According to AK13, Mn substituting for Al in ScAlO3 perovskite (Pnma) (1 in 8) has a cell spin magnetic moment of 4 μ_B and a largest local spin magnetic moment μ_spin of 3.723 μ_B. According to HSE12s, Au_Nb in Nb₂GaC MAX phase (P6₃/mmc) (6.25% Au) has a density of states within about 0.4 eV of the Fermi energy of 0.330 states/eV per atom.